Calculated properties

According to r²SCAN+D3(BJ), ZrHf₂S₃Se₃ (#156) has a formation energy of -1.72 eV/atom.

According to PBE0, Ba2La2NaAgS6 (Amm2) has a cell volume per atom of 26.9 Å³/atom.

According to SevenNet-0 (machine-learned potential), hexagonal tungsten mononitride (#187) (-1% biaxial strain in the (10-10) plane) has a strain energy Es of 3.847 meV/atom and an average in-plane stress (tensile positive) of -5.936 GPa.

At the r2SCAN level, Sc9HfZr2 (Immm) shows a calculated E_gap of 0.00 eV.

According to HSE06, Ni₂LiNaO₄ (#2) has a formation energy of -1.41 eV/atom.

According to PBEsol, FeB-type hafnium monosilicide (+1% biaxial strain in the (100) plane) has a min. optical phonon freq. at Γ (imag. as negative) of 108.0 cm-1.

At the r2SCAN level, CaSrPBr (#160) shows a harmonic mean of the directional hole effective masses of 0.810 m_e.

According to r2SCAN, WGeSi (#15) has a mass per unit volume of 11.07 g/cm³, a mean nearest-neighbour distance of 2.618 angstrom, an a-axis length of 4.661 angstrom, a unit-cell edge length b of 8.119 angstrom, a c-axis length of 5.072 angstrom and a β (conventional cell) of 117.2 °.

At the MS1 level, magnesium molybdate (#63) (remark: doubtful: it includes the strain energy of another functional's geometry) shows a formation energy of -2.38 eV/atom. As measured, MgMoO4 (C2/m) has a formation enthalpy of -329.9 kcal/mol (298 K).

At the MACE-MPA-0 (machine-learned potential) level, Al₂NiFe (#123) shows a min. optical phonon freq. at Γ (imag. as negative) of 169.4 cm-1.

According to TASK, Ba2AsTaO6 (Fm-3m) has a harmonic mean of the directional hole effective masses of 0.321 m_e.

According to r2SCAN, ordered Rb₀.₅Li₀.₅Br (#71) (at 3 GPa) has a longest Br–X distance (X = first-shell neighbor) of 2.471 angstrom and a volume strain εV of -12.21 %.

At the LDA level, YZrPd2 (Amm2) shows a DOS near EF (about ±0.2 eV) of 0.720 states/eV per atom and an avg. Fermi velocity vF of 3.475 10⁵ m/s.

According to HSE06, CoMo (#51) has a calculated E_gap of 0.00 eV.

According to r2SCAN, Cd2GaBiO6 (R3) has a formation energy of -1.34 eV/atom.

According to PBEsol, zinc-blende SiGe (F-43m) (-1.2% biaxial strain in the (110) plane) has a strain energy Es of 3.738 meV/atom and an average in-plane stress (tensile positive) of -2.300 GPa.